Simulation summary

| crystal | symmetry | theory | directionally averaged hole effective mass (harmonic mean) [m₀] |
|---|---|---|---|
| ordered Ga0.25Al0.75As | #9 | LDA | 0.183 |